Calculated properties

## Pb2In2O5 [Ima2]
DFT (PBEsol) results
harmonic average of the effective mass of holes over crystal directions: 1.169 m_0

## YAlO<sub>3</sub> [R-3c]
DFT (LDA) results
harmonic average of the effective mass of holes over crystal directions: 0.944 m_0

## Mg<sub>5</sub>ZnS<sub>6</sub> [Cmmm]
PBE+D4 results
harmonic average of the effective mass of holes over crystal directions: 0.538 m_0

## Na<sub>3</sub>CuO<sub>3</sub> [P4<sub>2</sub>/mnm], -0.75% biaxial strain in the (110) plane
DFT (PBEsol) results
remark: doubtful
harmonic average of the effective mass of holes over crystal directions: 8.617 m_0

## ordered AlSe<sub>0.625</sub>S<sub>0.375</sub> [Cm]
r²SCAN+rVV10 results
harmonic average of the effective mass of holes over crystal directions: 0.584 m_0

## B<sub>6</sub>O [R-3m], -1.5% uniaxial strain along [0001]
DFT (PBEsol) results
remark: doubtful
harmonic average of the effective mass of holes over crystal directions: 0.526 m_0

## W<sub>2</sub>MoO<sub>9</sub> [Cmmm], +0.8% biaxial strain in the (100) plane
DFT (PBE) results
remark: doubtful: the gap is so narrow that the bands may be inverted
harmonic average of the effective mass of holes over crystal directions: 1.933 m_0

## sellaite (MgF<sub>2</sub>), +1.6% uniaxial strain along [110], other dimensions held
DFT (r2SCAN) results
harmonic average of the effective mass of holes over crystal directions: 3.142 m_0

## ordered W<sub>0.5</sub>Mo<sub>0.5</sub>O<sub>3</sub> [P2<sub>1</sub>]
optB88-vdW results
remark: doubtful
harmonic average of the effective mass of holes over crystal directions: 1.755 m_0

## SnSi5C6 [Cm], +1.5% uniaxial strain along [001], other dimensions held
GFN1-xTB (tight binding) results
harmonic average of the effective mass of holes over crystal directions: 1.262 m_0
E<sub>strain</sub>: 3.454 meV/atom
uniaxial stress (tension positive): 6.271 GPa

## InTaO4 [Cmc21], on the lattice of TlTaO4
DFT (PBE) results
remark: doubtful
harmonic average of the effective mass of holes over crystal directions: 2.286 m_0

## Pb<sub>2</sub>BiTaO<sub>6</sub> [I4/m]
DFT (PBE) results
harmonic average of the effective mass of holes over crystal directions: 0.445 m_0